Mn (Im-3m): theory against experiment

Density: calculated: r²SCAN 6.11 g/cm³; r2SCAN+rVV10 6.19 g/cm³ | measured: 6.28 g/cm³ (δ); 6.3 g/cm³ (δ (bcc), high-temperature phase, listed under 20 C)